Computed values

We ran PET-OMat-S (machine-learned potential) on MAX-phase niobium gallium carbide (+1.6% axial strain in the [11-20] direction) and found that its strain energy per atom is 2.470 meV atom⁻¹ and its σ (uniaxial, tension positive) is 3.336 GPa.
We ran MACE-MPA-0+D3(BJ) (machine-learned potential) on monoclinic ZrO2 (space group P21/c) (-4.5% uniaxial strain along [001], other dimensions held) and found that its strain energy per atom is 14.77 meV atom⁻¹ and its σ (uniaxial, tension positive) is -8.571 GPa.